First-principles data

[MACE-MPA-0 (machine-learned potential)] rhombohedral Zn₅CdMgO₇ (R3m): atomic volume = 13.0 Å³ per atom
[DD-r2SCANH] CaZnO2 (R-3m), on the lattice of SrZnO2: calculated direct band gap = 5.375 eV
[rev-vdW-DF2] orthorhombic Pt₄Ti₄Ge₃Si (Amm2) (remark: doubtful): electron effective mass = 0.55 m₀
[HSE] triclinic Zn₂Cd₄Se₂TeS₃ (P1): ΔHf = -0.77 eV atom⁻¹
[GGA-PBEsol] orthorhombic MgBaTe₂ (Pnma): total (electronic + ionic) dielectric constant = 12.6
[PET-OMAD-S (machine-learned potential)] orthorhombic Na₃SbS₂Se₂ (Fmm2): compression modulus = 22 GPa
[r²SCAN] rhombohedral Al₅In₃P₆Sb₂ (R3m): atomic volume = 24.5 Å³ per atom
[GGA-PBEsol] monoclinic InYGe₂O₇ (C2), biaxially strained by -2% in the (001) plane: atomic volume = 13.2 Å³ per atom
[HSE03] hexagonal Cu₃Ir₂Pt (P6̄m2), biaxially strained by +1.5% in the (0001) plane: atomic volume = 13.7 Å³ per atom
[r²SCAN] trigonal AlIn₅P₄As₂ (P3m1), biaxially strained by +0.8% in the (0001) plane: atomic volume = 26.0 Å³ per atom
[GGA-PBEsol] rhombohedral Au₃PtCa₂ (R3̄m), at the lattice parameters of Ca₂PtNi₃: ρ0 × λ (∥ c) = 15.26 10⁻¹⁶ Ω m²
[sX-LDA] BaS (R3m): calculated electronic band gap = 2.72 eV; vs expt.: BaS (rock salt, Fm-3m): band gap = 3.8 eV